With RPA@r²SCAN, we obtain for Na2H6GeO6 [R-3] (remark: doubtful: it includes the strain energy of another functional's geometry) a formation enthalpy of -1.41 eV per atom.
Calculations on tetragonal Al2Se2Te [I41md] with r²SCAN yield an average electron effective mass of 0.43 mₑ.
Calculations on HfPd2P2 [P-3m1] with HSE06 yield a calculated band-gap energy of 0.00 eV.
With PBEsol, we obtain for hexagonal AlCuS2 [P63/mmc] ([11-20] axis strained by +2.4%, remaining dimensions unchanged) a lowest q = 0 optical phonon frequency ν_opt (minus sign if imaginary) of 26.84 1/cm, a mean electronic dielectric constant ε∞ of 6.965 and a polarization-averaged long-wavelength refractive index of 2.639. As measured, unstrained AlCuS2 (chalcopyrite, I-42d) has a refractive index of 2.4.
With LDA, we obtain for tetragonal Si3CGe2 [I-4m2] ([110] axis strained uniaxially by -3.6%) a volume of 16.2 Å3/atom.
Calculations on tetragonal Cu2CaSiAs [I4mm] with TM yield a volume of 16.3 Å3/atom.
With HISS, we obtain for triclinic PCl2Br [P1] a calculated direct band gap of 3.670 eV.
Calculations on tetragonal LiNa2PO4 [I-42m] with r²SCAN yield a volume of 12.1 Å3/atom.